tetragonal Ca2PdPt3As4 (No. 115) | DFT-r2SCAN | states at Fermi level with spin-orbit coupling 0.51 per eV per atom
cubic CeFe4Sb12 (No. 204) | DFT-r2SCAN | states at Fermi level with spin-orbit coupling 0.23 per eV per atom
Ti2Mn2Ir2AlSi (P-4m2) | DFT-r2SCAN | states at Fermi level with spin-orbit coupling 0.07 per eV per atom | cohesive energy with spin-orbit coupling 5.32 eV/atom
La4Si4I3 (C2/m) | r2SCAN+rVV10 | states at Fermi level with spin-orbit coupling 0.26 per eV per atom